{"formula": "Fe₂AgGa₃", "sg": "P4/mmm, No. 123", "xc": "GGA-PBEsol", "remark": "without LO-TO splitting", "highest zone-center phonon [cm-1]": 251}
{"formula": "Ta₂Co₂Al", "sg": "P4/mbm, No. 127", "case": "(001) in-plane biaxial strain of +1.5%", "xc": "r²SCAN", "strain normal to the (001) plane [%]": -1.658}
{"formula": "Pb₃Mg₃SSe₅", "sg": "P3m1, No. 156", "xc": "r²SCAN", "volume [Å³/atom]": 24}
{"formula": "K₅AuBi₂", "sg": "R3̄m, No. 166", "xc": "HSE", "volume [Å³/atom]": 39}
{"formula": "InTiPt₆", "sg": "P4/mmm, No. 123", "xc": "TM", "density of states within about 0.2 eV of the Fermi level [states/eV per atom]": 0.542}
{"formula": "Pb₄Cd₂O₄BrCl₃", "sg": "P1, No. 1", "case": "(010) in-plane biaxial strain of +0.75%", "xc": "r2SCAN+rVV10+SOC", "electron effective mass [m_e]": 0.51}
{"formula": "carborundum", "sg": "P3m1, No. 156", "case": "[112̄0], [0001] shear strain component = +1.5%", "xc": "mBJ", "calculated smallest direct gap [eV]": 3.832, "measured": "unstrained SiC (3C, F-43m): smallest direct gap = 6.0 eV (298 K)"}
{"formula": "Cd₂Zn₃Te₂O₃", "sg": "P1, No. 1", "xc": "DD-r2SCANH", "calculated band gap [eV]": 1.1}